Computed values

monoclinic ZrO2 (P21/c), Hg on Zr's site, net spin 0 μB at charge +2 and 1 μB at charge +1 by DFT-HSE06 (remark: such values missed their lab check) -> emission width at 0 K (electron capture at charge +2) 0.54 eV
beta-silicon nitride, P(Si) center, total spin moment of 1 μB in the -2 charge state and 0 μB in the -3 charge state by DD-r2SCAN (remark: it has rearranged away from the named sites; one charge is never the lowest (negative U); such values missed their lab check) -> emission width at 0 K (hole capture at charge -3) 0.66 eV
monoclinic HfO2 (P21/c), P on Hf's site, net spin 0 μB at charge +1 and 1 μB at charge 0, in a metastable form at charge 0 by DD-r2SCAN (remark: one charge is never the lowest (negative U); the host also self-traps holes; such values missed their lab check) -> emission width at 0 K (hole capture at charge 0) 0.55 eV
4H-silicon carbide, Cl(C)-v(C), hh configuration (hexagonal C site + hexagonal C site), total magnetic moment 1 μB for q = 0 and 0 μB for q = -1 by DD-r2SCAN (remark: such values missed their lab check) -> emission width at 0 K (hole capture at charge -1) 0.50 eV
HfSiO4 (I41/amd), vacancy of Si, net spin 1 μB at charge -3 and 0 μB at charge -4, in a metastable form at charge -3 by DFT-r2SCAN (remark: one charge is never the lowest (negative U); an unsure charge correction; such values missed their lab check) -> emission width at 0 K (electron capture at charge -3) 0.47 eV, emission width at 0 K (hole capture at charge -4) 0.45 eV
zinc-blende SiGe (F-43m), Co(Si) center, atomically ordered alloy, net magnetization 1 μB/cell (q = 0), 2 μB/cell (q = -1) by HISS (remark: may be a broken-symmetry spin state; such values missed their lab check) -> emission width at 0 K (hole capture at charge -1) 0.08 eV
alpha-alumina (R-3c), Pd(Al) center, total spin moment of 2 μB in the -1 charge state and 1 μB in the -2 charge state by DFT-HSE06 (remark: such values missed their lab check) -> emission width at 0 K (electron capture at charge -1) 0.67 eV, emission width at 0 K (hole capture at charge -2) 0.66 eV
silicon, Mn(i) center, total spin moment of 5 μB in the +2 charge state and 4 μB in the +1 charge state by DD-r2SCAN (remark: such values missed their lab check) -> emission width at 0 K (electron capture at charge +2) 0.10 eV, emission width at 0 K (hole capture at charge +1) 0.11 eV